Computed values

Compound & Space group & Theory & Result \\
\hline
Ta$_{2}$NbSi$_{6}$ & C222, orthorhombic & PET-OMAD-S (machine-learned potential) & shear modulus (Hill average) 124.3 GPa; Young's modulus (Hill average) 300.9 GPa; Poisson's ratio (Hill average) 0.211; longitudinal speed of sound in a polycrystal 6.501 km/s; transverse speed of sound in a polycrystal 3.936 km/s; elastic Debye temperature 533.2 K \\
normal spinel Mg$_{2}$SnO$_{4}$ & Fd-3m, cubic & PBE & shear modulus (Hill average) 66.92 GPa; Young's modulus (Hill average) 173.2 GPa; elastic constant C11 192.7 GPa; elastic constant C12 113.5 GPa; elastic constant C44 95.11 GPa; Poisson's ratio (Hill average) 0.294 \\